DFT results

rhombohedral potassium silver molybdenum fluoride KAg2MoF6 (space group R-3)
functional: r2SCAN+U
remark: the magnetic order is undecided
net magnetic moment μ: 0.30 μB/atom

NaPdZr2F11 (space group C2/m)
functional: DFT-PBE
net magnetic moment μ: 0.00 μB/atom

monoclinic lead platinum iodide Pb2PtI6 (space group P2_1/c)
functional: DFT-r2SCAN
volume per atom: 41.6 Å³ per atom

triclinic Pd2Au2Sn5Bi3 intermetallic (space group P1), nonmagnetic calculation
functional: DFT-r2SCAN
E_form: -0.11 eV per atom